Computed values

| Crystal | Space group | Theory | DOS(E_F) [per eV per atom] |
|---|---|---|---|
| MgTaCo₄ | F4̄3m | r²SCAN | 0.99 |
| MgZrRh | Pnma | r²SCAN | 0.66 |
| CrFe₁₄Co | Cmmm | r²SCAN | 0.50 |
| CaMnN3 | Cmcm | r²SCAN | 0.29 |
| MgNi₆Si₄ | P6̄m2 | r²SCAN | 0.32 |
| K₃U₂HfS₆ | C2/m | r²SCAN | 0.35 |
| CaAu₃Sb₂ | Immm | r²SCAN | 0.28 |
| Y₂Mo₂Ge₂C | C2/m | r²SCAN | 0.25 |
| Nb₃Al₃C | Fd3̄m | r²SCAN | 0.39 |
| La₆SiAs₂Te₃ | C2/m | r²SCAN+rVV10 | 0.39 |
| Ti4Ta2C3S3 | C2/c | r²SCAN | 0.37 |
| Sc₄Pd₂Ag | R3̄m | r²SCAN | 0.74 |
| Th₄SiPTe₂ | P2/m | r²SCAN+rVV10 | 0.66 |
| PtGeBi | P2₁3 | r²SCAN | 0.43 |
| YMg14Zr | P-6m2 | r²SCAN | 0.58 |
| NaYbSe₂ | P6₃/mmc | r²SCAN+rVV10 | 0.67 |
| CrRu2Ir | P4/mmm | r²SCAN | 1.18 |
| Nb₂VSe₆ | P1̄ | r²SCAN+rVV10 | 0.24 |
| La2Cu2In | Cmmm | r²SCAN | 0.77 |
| Sr₂Ni₁₆Ga | R3m | r²SCAN | 1.01 |
| Y₂NiGa₈ | P4/mmm | r²SCAN | 0.32 |
| Y₂Ni₁₆Al | R3m | r²SCAN | 1.00 |
| La₃Ni₄Zn₄ | Immm | r²SCAN | 0.57 |
| Sr₂Ni₂Zn₃ | C2/m | r²SCAN | 0.51 |